First-principles data

We ran r2SCAN on CoCrMgS4 (Imma) and found that its largest spin moment on one atom is 2.853 μB.
We ran TASK on La substituting for Ba (5-fold site) in Ba2OFAt (C2/m) (1 in 12) (remark: doubtful: the result may have an error that comes from the set-up or the analysis) and found that its largest spin moment on one atom is 0.128 μB.
We ran PBEsol+SOC on Ba2N2Ni(001) (I4/mmm) (film thickness 18.9 Å) and found that its largest spin moment on one atom is 0.914 μB and its largest orbital moment on one atom, in size is 0.017 μB.
When the (11-20) surface of NaLiCuF6 (P312) (5.0 Å film) is calculated with HSE06, the largest spin moment on one atom is 0.562 μB.
When AgCa2O6Ru (R3) is calculated with Hartree-Fock (remark: doubtful: it relaxed to a cell whose proportions differ from the given one's by over 8%), the largest spin moment on one atom is 2.095 μB.
When As10In11Sb2Zn (Fmm2) is calculated with r2SCAN (remark: doubtful), the largest spin moment on one atom is 0.057 μB.
We ran HSE06 on F6NiPd(11-20) (R-3) (film thickness 12.3 Å) and found that its largest spin moment on one atom is 1.794 μB.
We ran PBEsol on a neutral Pu vacancy in PuWC2 (Pnma) (32-atom cell) (remark: doubtful: differences from other cells or methods may come from unequal k-meshes, smearings or other settings) and found that its largest spin moment on one atom is 3.633 μB.
We ran HSE06 on the (100) surface of Fe2NiAs (I4/mmm) (7.0 Å film) and found that its largest spin moment on one atom is 3.270 μB.
When a sheet of VPt3S2Se6 is calculated with r2SCAN, the largest spin moment on one atom is 1.294 μB.
We ran PBEsol on AgBr6CsRu (P312) and found that its largest spin moment on one atom is 1.130 μB.
When a neutral H interstitial in NiMoF6 (R-3) (32-atom cell) is calculated with r2SCAN (remark: doubtful: the result may have an error that comes from the set-up or the analysis), the largest spin moment on one atom is 1.729 μB.
When Cs2LiMnO4 (Cmc2_1) is calculated with mBEEF, the largest spin moment on one atom is 1.655 μB.
When Cl3CoK(10-10) (P6_3/mmc) (film thickness 5.9 Å) is calculated with SCAN+rVV10, the largest spin moment on one atom is 2.642 μB.
We ran r2SCAN+D3(BJ) on phosphorus incorporated on the sulfur sublattice (site 1 of 7) in Hf2S7SeZr2 (P3m1) (on 1 of 28 sublattice sites) and found that its largest spin moment on one atom is 0.324 μB.
We ran PBEsol on F12K2MnRe (R-3m) and found that its largest spin moment on one atom is 2.578 μB and its energy of mixing from KReF6 and KMnF6 in the R-3m structure is -65.34 meV/atom.
We ran SOGGA on KO8S2V (C2/m) and found that its largest spin moment on one atom is 1.864 μB.
We ran PBEsol on chlorine incorporated on the oxygen sublattice (site 5 of 7) in O14P4SrV2 (P-1) (on 1 of 28 sublattice sites) and found that its largest spin moment on one atom is 1.842 μB.
We ran PBEsol on a (110) film of SrMnZrN3 (about 9 Å thick (on the ordered crystal's own axes), with Ba for the outermost Sr) and found that its largest spin moment on one atom is 1.480 μB.
When a neutral H interstitial in NaSrLaBr6 (P3) (27-atom cell) is calculated with r2SCAN (remark: doubtful: two programs disagree under PBEsol), the largest spin moment on one atom is 0.571 μB.
When B3Ca4O10Sm (Cm) is calculated with mTASK, the largest spin moment on one atom is 4.962 μB.
We ran LDA+U on copper(II) tantalate(100) (P-1) (film thickness 3.6 Å) (remark: not the ground state) and found that its largest spin moment on one atom is 0.644 μB.
When Mg4MnSTe4(100) (I-4) (film thickness 14.7 Å) is calculated with PBEsol, the largest spin moment on one atom is 4.257 μB.
We ran PBEsol on Mn3Rb2S4 (Ibam) (remark: not the ground state; doubtful: it relaxed to a cell whose proportions differ from the given one's by over 8%) and found that its largest spin moment on one atom is 4.230 μB.
We ran HISS on Ba2F2Fe2OSe2(100) (I4/mmm) (film thickness 6.2 Å) and found that its largest spin moment on one atom is 3.367 μB.
We ran PBEsol+SOC on manganese hexafluorotitanate (Fm-3m) and found that its largest spin moment on one atom is 4.548 μB and its largest orbital moment on one atom, in size is 0.000 μB.
When CoCu(10-11) (R-3m) (film thickness 8.5 Å) is calculated with HSE06, the largest spin moment on one atom is 2.068 μB.
When a neutral H vacancy (site 2 of 2) in CsH4AlO2F4 (C2/c) (24-atom cell) is calculated with MS1 (remark: doubtful: differences from other cells or methods may come from unequal k-meshes, smearings or other settings), the largest spin moment on one atom is 0.739 μB.
We ran PBEsol on CmO2 (Fm-3m) and found that its largest spin moment on one atom is 5.714 μB.
We ran PBEsol on the (11-20) surface of SrMnF6 (R-3m) (10.7 Å film) and found that its largest spin moment on one atom is 2.475 μB.
We ran MS0 on the (010) surface of In2CrTeO8 (Cmmm) (3.4 Å film) and found that its largest spin moment on one atom is 1.967 μB.
When Al7CoPd4 (Amm2) (pair arrangement: intermediate) is calculated with r2SCAN, the largest spin moment on one atom is 1.991 μB.